First-principles data

W2V2Ge3Si5 (space group P4mm)
functional: vdW-DF3-opt1
E_form: -0.23 eV per atom

NbSi4GeC4 (space group Cm)
functional: LDA
remark: doubtful: it includes the strain energy of another functional's geometry
E_form: 0.14 eV per atom